Simulation summary

We ran revTPSS on tetragonal PtNb2 in I4/mcm and found that its density of states within about 0.2 eV of the Fermi energy is 0.942 states/eV per atom.

We ran PBEsol on tetragonal AgUP2 in I4/mmm and found that its density of states within about 0.2 eV of the Fermi energy is 1.492 states/eV per atom, its spin polarization around the Fermi energy is 63.45 %, its G_Hill is 58.01 GPa, its isotropic Young's modulus in the Voigt–Reuss–Hill (VRH) scheme is 149.3 GPa, its C11 is 212.9 GPa and its C12 is 82.16 GPa.